First-principles data

compound & space group & functional & result \\
\hline
SnMg2Ge2O8 & C2/m & SevenNet-l3i5 (machine-learned potential) & shear modulus (Hill average) 42.60 GPa; Young's modulus (Hill average) 115.7 GPa; highest zone-centre vibration of the computed cell 659.5 cm⁻¹; Poisson's ratio (Hill average) 0.357; longitudinal speed of sound in a polycrystal 6.217 km/s; transverse speed of sound in a polycrystal 2.929 km/s \\
Th2NiMgN4 & Pmm2 & HSE06 & shear modulus (Hill average) 34.57 GPa; Young's modulus (Hill average) 94.36 GPa; Poisson's ratio (Hill average) 0.365; longitudinal speed of sound in a polycrystal 4.397 km/s; transverse speed of sound in a polycrystal 2.029 km/s; elastic Debye temperature 276.5 K \\